At the DFT (PBE) level, VSiC2 (P3m1) (remark: doubtful: it includes the strain energy of another functional's geometry) shows a ΔHf of 0.07 eV atom⁻¹.
At the MACE-MPA-0 (machine-learned potential) level, InAlPBi (R3m) ((0001) in-plane biaxial strain of -4.5%, no out-of-plane cell relaxation) shows a total energy per atom referenced to zero strain of 53.19 meV/atom and a half-trace of the in-plane stress tensor (compression negative) of -7.175 GPa.
At the DFT (PBE) level, Sr2WO5 (strontium tungsten oxide) (Pnma) (+3% equibiaxial strain in (001)) shows a lattice parameter a of 7.550 Å, a cell length b of 5.768 Å, a unit-cell parameter c of 10.76 Å, a calculated density of 6.225 g cm⁻³, an average nearest-neighbor distance of 2.064 Å and a smallest first-neighbour distance of oxygen of 1.844 Å.
According to DFT (PBE), FePtPdNi (Pmmm) (-1.2% biaxial strain in the (001) plane) has a magnetization M of 1.17 Bohr magnetons per atom.
At the PET-OMat-S (machine-learned potential) level, VAuZn2 intermetallic (P4/mmm) shows a cell volume per atom of 15.1 A^3/atom.
At the DFT (PBEsol) level, HfO2 (Pca21) shows a distance from oxygen to the furthest atom in its first coordination sphere of 2.220 Å.
At the SevenNet-0 (machine-learned potential) level, EuAg3Au2 intermetallic (Cmmm) shows a cell volume per atom of 21.8 A^3/atom.
According to rev-vdW-DF2, Ge2SbGaTe5 (P3m1) (+3% equibiaxial strain in (0001)) (remark: doubtful) has a density of electronic states g(E) within roughly 0.2 eV on either side of the Fermi level of 0.218 states/eV per atom.
At the DFT (PBE) level, InAlSb2 (P3m1) (on the lattice of InGaSb2) shows an average nearest-neighbor distance of 2.746 Å and an average nearest-neighbor distance at the 4-coordinate Al site of 2.738 Å.
According to DFT (PBEsol), Ga8PAs6Sb (Pmm2) has a ΔHf of -0.28 eV atom⁻¹.
According to HSEsol, Sc3InAl2N6 (scandium indium aluminum nitride) (Cm) (+0.75% equibiaxial strain in (001)) has a calculated minimum direct band gap of 2.269 eV.
At the revPBE level, Cd2HgZnS4 (cadmium mercury zinc sulfide) (P3m1) (P3m1 ordering, 30% unlike pairs) (remark: doubtful: it includes the strain energy of another functional's geometry) shows a total energy with respect to the P3m1 configuration with 20% unlike-atom pairs of 1.068 meV/atom.